DFT results

formula	method	remark	intralayer hop rate per path on the terrace, 25 °C [s⁻¹]	intralayer hop rate per path on the terrace, 100 °C [s⁻¹]	intralayer hop rate per path on the terrace, 250 °C [s⁻¹]
Mn/Pt(111) (single adatom, B step, triangular microfacet)	transition-state theory on PBEsol	the same calculation in r2SCAN+rVV10 missed its lab check on barriers	2.9e+09	1.1e+10	5.4e+10